According to HSE06-D3(BJ)//r²SCAN+rVV10, the reaction GeH4(g) + Cl* → GeH3* + HCl(g) (exchange with a surface group; the two bonds swap partners) at a surface Si atom on (111)-oriented Si surface capped with Cl atoms (1.15 nm² supercell) (remark: its k-points omit Γ, so the gap may be too wide) has a theoretical HOMO–LUMO gap of the thin slab before reaction (including surface states) of 1.62 eV, a pre-reaction HOMO level of the slab relative to E_vac of -6.28 eV, a lowest unoccupied orbital energy of the unreacted slab on the vacuum scale of -4.66 eV, a theoretical energy gap of the thin slab including surface states at the reaction's saddle point of 1.63 eV, a theoretical E_gap (thin slab, incl. surface states, after reaction, any gas product removed) of 1.62 eV and a position of the slab's highest filled level on the vacuum scale following the reaction and release of any volatile product of -6.13 eV.
According to HSE06-D3(BJ)//r²SCAN+rVV10, the etch step (*O)3SiCl + HF(g) + NH3(g) → (*O)3SiF + HCl(g) + NH3(g) (HF replacing Cl, with NH3 as the proton's relay) on α-cristobalite SiO2(101) with a surface Cl concentration of 4.9 × 10¹⁴ atoms/cm² (1.63 nm² surface cell) has a theoretical HOMO–LUMO gap of the thin slab before the step, including surface states of 7.76 eV, an E_HOMO (slab, before reaction, vs. vacuum) of -9.28 eV, a slab conduction band minimum (CBM) including surface states, relative to vacuum, before reaction of -1.51 eV, a theoretical gap between the highest occupied and lowest unoccupied levels of the thin slab, surface states included, after the step and loss of any gaseous product of 7.75 eV, a highest occupied orbital energy ε_HOMO of the slab relative to E_vac (post-step, any volatile product removed) of -9.32 eV and a lowest unoccupied energy level of the slab relative to vacuum after the reaction step and removal of any gaseous product of -1.57 eV.